DFT results

Formula & System & Method & Remark & Isotropic HFCC of ²⁹Si [MHz] & ²⁹Si anisotropic HFCC A$_{aniso}$ (A∥ = A$_{iso}$ + 2A_aniso) [MHz] \\
\hline
diamond cubic Si & substitutional iron dopant, charge +1, spin 3/2, about Cs symmetry, nucleus: Si with 4 Si at 2.36 to 2.38 Å, 3.8 Å from the atom with the most spin, mean of 2 alike & DD-PBE0 on HSE06 geometries & not fully relaxed; may be spin-contaminated; not a gapped ground state in this method; sensitive to the k-mesh; the isotropic part lacks core polarization & -4.00 & 0.27 \\